First-principles data

crystal  symmetry  method  energy relative to the composition-weighted average of Sn2Si3 and Sn2Ge3 in their R3m forms [meV/atom]
ordered Sn0.4Si0.1Ge0.5  R3m, #160  GFN1-xTB (tight binding)  -48.97